formula & case & theory & remark & result \\
\hline
clean Mo(110) & reaction HfCl4 → HfCl4* (between the inhibitors) at a full inhibitor layer of trimethoxy(propyl)silane (bound by Si(nPr)(OMe)3 → SiC5H13O2* + CH2O* + ½ H2; 2.0 per nm²), less one molecule per cell,, 1.54 nm² cell & optB88-vdW//r2SCAN+rVV10 & not checked against measurements & reaction energy with the products still adsorbed, referenced to the separated reactants -2.78 eV \\
clean Ru(0001) & reaction Ru(tmm)(CO)3 → C7H5O3Ru* + H* (by C-H scission; Ru(tmm)(CO)3 = tricarbonyl(trimethylenemethane)ruthenium) at a full inhibitor layer of trimethylamine (bound by NMe3 → C3H8N* + ½ H2; 3.2 per nm²), less one molecule per cell,, 1.57 nm² cell & r2SCAN+rVV10 & not checked against measurements; other bonds change too & reaction energy with the products still adsorbed, referenced to the separated reactants -3.78 eV \\
CH₂CHCCH* dissociation to CHCHCCH* + H* at the (211) surface of iridium & - & rev-vdW-DF2 & not checked against measurements & reaction energy at infinite separation of the adsorbed species -0.20 eV \\